Computed values

formula; symmetry; method; remark; result
Fe6CoPd; R-3m; r²SCAN; -; E_f -0.06 eV atom⁻¹
Y3Ni8Ir; R-3m; r²SCAN; metallic, and in good metals electrons carry most of the heat; "B/G 2.52; longitudinal wave velocity 5.15 km/s; transverse sound velocity 2.62 km/s; vm 2.94 km/s; Debye temp. 359 K; minimum lattice contribution to the thermal conductivity 0.97 W/(m·K)"
In2Y3Zn; P4/mmm; r²SCAN; -; "indium 5p occupation number per atom 2.3; barycentre of the filled part of the In 5p band referenced to the Fermi energy -2.11 eV"
GaNi6Zn5; P2/m; r²SCAN; -; "real part of the dielectric function at 633 nm -8.8; imaginary part of the dielectric constant at a wavelength of 633 nm 14"